{"compound": "Li2Y2MoO5", "space_group": "P-1", "method": "r²SCAN+U", "E_form [eV per atom]": -2.77}
{"compound": "MgTiNb2S6", "space_group": "R-3", "method": "r2SCAN meta-GGA", "ρ_calc [g/cc]": 3.95, "formation energy ΔEcp relative to the most competing phases [meV/atom]": 120, "cohesive energy (E_coh) [eV per atom]": 5.07, "DOS(EF) [per eV per atom]": 0.54}
{"compound": "Ag5Cl7", "space_group": "I4/mmm", "method": "HSE06 hybrid DFT", "volume per atom [Å³ per atom]": 26.1}
{"compound": "BaThF6", "space_group": "P-6", "method": "PBE0", "E_form [eV per atom]": -4.26}